Simulation summary

Q: What does r2SCAN give for ordered In0.75Al0.125Ga0.125Te [Amm2]?
A: The lattice parameter a is 12.23 angstrom, the length of lattice vector b is 12.31 angstrom, the c-axis length is 7.002 angstrom, the volumetric mass density is 5.690 g/cc and the average nearest-neighbour interatomic distance is 2.842 angstrom.

Task: estimate the r²SCAN+rVV10 result for TaPtSe4 [P2/m].
Answer: lattice parameter a 5.986 angstrom, length of lattice vector b 3.642 angstrom, c-axis length 6.274 angstrom, volumetric mass density 8.399 g/cc, average nearest-neighbour interatomic distance 2.547 angstrom and conventional unit cell angle β 90.23 degrees

Task: estimate the PBE+D3(BJ) result for ZrSnSe4 [P-3m1].
Answer: volumetric mass density 5.818 g/cc, average nearest-neighbour interatomic distance 2.705 angstrom, lattice parameter a 3.785 angstrom, c-axis length 12.09 angstrom and average Zr-site bond length (6 nearest neighbors) 2.696 angstrom

Q: What does PBE give for ScInGa2O6 [Cm] (+1% (001) biaxial strain)?
A: The computed Eg (direct) is 2.218 eV.